Ta2FeRu [Fm-3m] by r2SCAN → mean atomic volume 15.2 Å^3/atom
Sr2BiFeO6 [Fm-3m] by r2SCAN+U → per-atom electron population of the occupied Bi(6s) states 0.9, mean energy of the filled bismuth 6s states measured from the valence band edge -9.78 eV, per-atom electron population of the occupied Bi(6p) states 1.1, mean energy of the filled bismuth 6p states measured from the valence band edge -5.01 eV, per-atom electron population of the occupied Fe(3d) states 5.6, mean energy of the filled iron 3d states measured from the valence band edge -6.12 eV